Calculated properties

| crystal | space group | functional | calculated direct band gap [eV] |
|---|---|---|---|
| strontium hexafluorozirconate (SrZrF₆) | No. 67 | HSE06 hybrid DFT | 8.73 |